Calculated properties

r²SCAN+D3(BJ) gives TiPt2S2Se4 [P3m1] a formation energy of -0.8 eV/atom.
BLYP predicts that Nb4VGe [Amm2] (remark: doubtful: it includes the strain energy of another functional's geometry) has a formation energy of 0.0 eV/atom.
r²SCAN+rVV10 predicts that ZrRuAuZn [Pmmm] has a formation energy of -0.4 eV/atom.
DFT-HSE06 predicts that Ni2In-type Mg2Si (remark: doubtful: it includes the strain energy of another functional's geometry) has a formation energy of 0.2 eV/atom. When Mg2Si (cubic, Fm-3m) is measured, the formation enthalpy is -63.59 kJ/mol.